- Sc₂AsPO₈ (Amm2): HSE06+BSE EB of the lowest-lying direct exciton 0.856 eV, index of refraction at 589 nm (excitons included) 1.927
- AlVO4 (Cmcm): G0W0+BSE EB of the lowest-lying direct exciton 1.284 eV, photon energy of the first optically allowed exciton resonance 4.492 eV, index of refraction at 589 nm (excitons included) 1.999
- YSeO3F (P21/m): HSE06+BSE EB of the lowest-lying direct exciton 1.592 eV, photon energy of the first optically allowed exciton resonance 4.091 eV, index of refraction at 589 nm (excitons included) 1.837
- NaPbIrH6 (F-43m), (110) surface, 5.2 Å film: HSE06+BSE EB of the lowest-lying direct exciton 1.219 eV, photon energy of the first optically allowed exciton resonance 2.095 eV
- CaMg2V2O8 (R3m): HSE06+BSE EB of the lowest-lying direct exciton 1.659 eV, photon energy of the first optically allowed exciton resonance 3.526 eV, photon energy at which the absorption coefficient reaches 10 μm⁻¹ 3.693 eV, 589 nm reflectivity 12.41 %, index of refraction n for 589 nm light 2.088
- Sc2InF7 (Cmmm): HSE06+BSE EB of the lowest-lying direct exciton 0.931 eV, 589 nm reflectivity 8.199 %, index of refraction n for 589 nm light 1.802
- MgTe (R-3m), sheet, 1 layer: HSE06+BSE EB of the lowest-lying direct exciton 0.838 eV, photon energy of the first optically allowed exciton resonance 3.032 eV
- BaZrF6 (Cmme): G0W0+BSE EB of the lowest-lying direct exciton 2.439 eV, photon energy of the first optically allowed exciton resonance 8.471 eV, index of refraction at 589 nm (excitons included) 1.565